sapphire (aluminum oxide), Ca(Al)-Zr(Al) complex, charge +2, spin 1, about C1 symmetry, nucleus: Al with 6 O at 1.80 to 2.03 Å, 1.97 Å from the atom with the most spin, mean of 2 alike
functional: PBEsol on HSE06 geometries
²⁷Al quadrupolar coupling constant: 4.92 MHz
local spin population from Voronoi analysis: -0.005 electrons

w-aluminum nitride, B(Al)-Ge(Al) complex, charge 0, spin 1/2, about C1 symmetry, nucleus: Al with 4 N at 1.88 to 1.89 Å, 3.18 Å from the atom with the most spin
functional: HSE06 hybrid DFT
remark: this charge is never the stable one
²⁷Al quadrupolar coupling constant: 1.56 MHz
η: 0.84
local spin population from Voronoi analysis: 0.009 electrons
net s-electron spin within the atom's projector augmented-wave sphere: 0.002 electrons
p-projected spin magnetization within the atom's PAW sphere: 0.003 electrons
atomic d spin population ρd (PAW sphere): 0.001 electrons